DFT results

reactant complex of the gas-phase ligand exchange TiCpCl3 + Zn(C2H5)2 → Ti(C2H5)CpCl2 + Zn(C2H5)Cl, spin singlet
functional: ωB97X-D3(BJ)
length of the Ti–Cl bond that is cleaved in the reaction: 2.22 Å
Mayer bond order (MBO) of the Ti–Cl bond cleaved during the reaction: 1.07
length of the Zn–C bond that is cleaved in the reaction: 1.97 Å
Mayer bond order (MBO) of the Zn–C bond cleaved during the reaction: 0.95
d(Ti–C) for the bond formed by the reaction: 4.11 Å
Ti-C Mayer bond order (bond formed by the reaction): 0.00

transition state of the gas-phase ligand exchange Ti(N(CH3)2)2Cl2 + SiH3N(CH3)2 → Ti(N(CH3)2)3Cl + SiH3Cl, singlet-state reaction
functional: ωB97X-D3(BJ)
bond-breaking Ti···Cl distance: 2.59 Å
Mayer bond order of the breaking Ti–Cl bond: 0.47
bond-breaking Si···N distance: 1.95 Å
Mayer bond order of the breaking Si–N bond: 0.67
d(Ti–N) of the forming bond: 2.11 Å
Ti–N Mayer bond order (forming bond): 0.54